With r2SCAN, we obtain for Np2C3 (I-43d, No. 220) a shear modulus of 85 GPa and a Young's modulus of 205 GPa.
With r2SCAN, we obtain for RbGa7 (R-3m) a shear modulus of 22 GPa and a Young's modulus of 58 GPa.
Calculations on VCe3O6 (P2_1/c, No. 14) with r2SCAN+U yield a shear modulus of 46 GPa and a Young's modulus of 124 GPa.
With r2SCAN, we obtain for Fe2USi2 (I4/mmm, No. 139) a shear modulus of 37 GPa and a Young's modulus of 100 GPa.
With r2SCAN, we obtain for FeMn3 (Immm, No. 71) a shear modulus of 77 GPa and a Young's modulus of 179 GPa.
With r2SCAN, we obtain for Zr2TlC (P63/mmc) a shear modulus of 82 GPa and a Young's modulus of 202 GPa.
With PBEsol, we obtain for Cu2YSi2 (I4/mmm, No. 139) a shear modulus of 80 GPa and a Young's modulus of 198 GPa.
Calculations on Ga2Se5 (C2/m, No. 12) with r2SCAN yield a shear modulus of 11 GPa and a Young's modulus of 26 GPa.